IrPt$_2$Pd$_2$Ni$_3$Si$_4$ (#6); DFT (r2SCAN); density of states within about 0.4 eV of the Fermi level 0.276 states/eV per atom
LiAl (#141), neutral point defect $\mathrm{Al_{Li}}$, -0.75% biaxial strain in the (001) plane, 32-atom supercell; DFT (r2SCAN); density of states within about 0.4 eV of the Fermi level 0.187 states/eV per atom
Ta$_3$TiC$_4$ (#221), point defect $\mathrm{Nb_{Ti}}$, 1-in-4 replacement; DFT (r2SCAN) (remark: doubtful); density of states within about 0.4 eV of the Fermi level 0.325 states/eV per atom
Hf$_3$CN$_2$ (#164), point defect $\mathrm{Zr_{Hf}}$ (next to 6 N), +0.8% biaxial strain in the (0001) plane (cubic {111}), 8.33% Zr substitution; DFT (LDA); density of states within about 0.4 eV of the Fermi level 0.281 states/eV per atom
HfC (#139), with +0.5% equibiaxial strain applied parallel to (001); WC; density of states within about 0.4 eV of the Fermi level 0.151 states/eV per atom
Mo3VS2Te6 (Pmm2), Bi substituting for Te (next to 2 Mo and 1 V), 16.7% Bi; r2SCAN+rVV10 (remark: doubtful: the average over energy may be far from the value at the Fermi level itself, and can even change the other way); density of states within about 0.4 eV of the Fermi level 0.320 states/eV per atom
MgLa$_2$Ni$_2$ (#127), neutral point defect $\mathrm{V_{Ni}}$, calculated in a cell of 30 atoms; DFT-PBEsol; density of states within about 0.4 eV of the Fermi level 0.758 states/eV per atom
AlB2-type ZrB$_2$, neutral point defect $\mathrm{V_{Zr}}$, calculated in a cell of 24 atoms; DFT-PBE; density of states within about 0.4 eV of the Fermi level 0.185 states/eV per atom
strontium titanium rhenium oxide Sr2TiReO6 (Fm-3m); DFT-PBE; density of states within about 0.4 eV of the Fermi level 0.344 states/eV per atom; spin polarisation near the Fermi level 18.63 %; largest spin moment on one atom 1.031 μB
Y$_3$Si$_2$F (#115), neutral point defect $\mathrm{V_{Y}}$ (16-fold site), calculated in a cell of 24 atoms; DFT-PBEsol; density of states within about 0.4 eV of the Fermi level 0.559 states/eV per atom
K$_3$NaIn$_2$Al$_2$ (#115); DFT-PBE; density of states within about 0.4 eV of the Fermi level 0.194 states/eV per atom
HfCoNiSi$_2$ (#12); optB86b-vdW; density of states within about 0.4 eV of the Fermi level 0.626 states/eV per atom
Pd$_2$Ni$_2$GeSi$_3$ (#6); vdW-DF-cx; density of states within about 0.4 eV of the Fermi level 0.315 states/eV per atom
TaWMo$_2$ (#225); DFT-PBE; density of states within about 0.4 eV of the Fermi level 0.493 states/eV per atom
GeSi9C2 (Pm); DFT-PBEsol; density of states within about 0.4 eV of the Fermi level 0.103 states/eV per atom
SrTaNb$_2$O$_6$ (#38), point defect $\mathrm{N_{O}}$ (next to 2 Nb), 1-in-18 replacement; r2SCAN+SOC (remark: doubtful: the average over energy may be far from the value at the Fermi level itself, and can even change the other way); density of states within about 0.4 eV of the Fermi level 0.287 states/eV per atom
BaAu$_5$ (#191), neutral point defect $\mathrm{V_{Au}}$ (6-fold site), calculated in a cell of 36 atoms; DFT (LDA); density of states within about 0.4 eV of the Fermi level 0.377 states/eV per atom
HfTaNb$_4$N$_6$ (#38); DFT-PBEsol; density of states within about 0.4 eV of the Fermi level 0.279 states/eV per atom
IrPtO4 (Cmmm); DFT-PBE; density of states within about 0.4 eV of the Fermi level 0.563 states/eV per atom; spin polarisation near the Fermi level -2.74 %; largest spin moment on one atom 0.093 μB
pyrite-type CuSe$_2$, point defect $\mathrm{S_{Se}}$, 6.25% S doping; PBE+D3(BJ); density of states within about 0.4 eV of the Fermi level 0.578 states/eV per atom
ε-W$_2$C, point defect $\mathrm{Ti_{W}}$, 16.7% Ti doping; DFT (r2SCAN); density of states within about 0.4 eV of the Fermi level 0.413 states/eV per atom
Si7C (P-4m2), neutral C vacancy, 32-atom cell; GFN1-xTB (tight binding); density of states within about 0.4 eV of the Fermi level 0.147 states/eV per atom
Pd$_6$GeSi$_2$ (#143), neutral point defect $\mathrm{Ge_{Si}}$ (site 2 of 2), calculated in a cell of 27 atoms; DFT-PBE; density of states within about 0.4 eV of the Fermi level 0.226 states/eV per atom
Ti5Si3 (P63/mcm); revPBE; density of states within about 0.4 eV of the Fermi level 0.686 states/eV per atom
TaW$_3$S$_4$Se$_4$ (#156); DFT-PBE; density of states within about 0.4 eV of the Fermi level 0.194 states/eV per atom
Ti$_4$Si$_3$Ge (#69), point defect $\mathrm{Zr_{Ti}}$ (site 2 of 2), 1-in-16 replacement; DFT-PBE; density of states within about 0.4 eV of the Fermi level 0.618 states/eV per atom
ZrTe2 (P-3m1), neutral Cu interstitial, 27-atom cell; PBE+D3(BJ); density of states within about 0.4 eV of the Fermi level 0.366 states/eV per atom
NbTi3O8 (Pmm2), Bi substituting for Ti (site 1 of 3), 1 in 6; DFT (r2SCAN); density of states within about 0.4 eV of the Fermi level 0.301 states/eV per atom
Ga4Sb3P (P-43m); SCAN (remark: doubtful); density of states within about 0.4 eV of the Fermi level 0.035 states/eV per atom
ZrTiSe$_3$Te (#6); r2SCAN+rVV10; density of states within about 0.4 eV of the Fermi level 0.272 states/eV per atom
C14 Laves phase Be$_2$Cr; DFT (LDA) (remark: doubtful); density of states within about 0.4 eV of the Fermi level 0.388 states/eV per atom
TaPt$_3$S$_2$Se$_6$ (#6), point defect $\mathrm{P_{S}}$ (next to 2 Pt and 1 Ta), 1-in-6 replacement; PBE+D3(BJ); density of states within about 0.4 eV of the Fermi level 0.250 states/eV per atom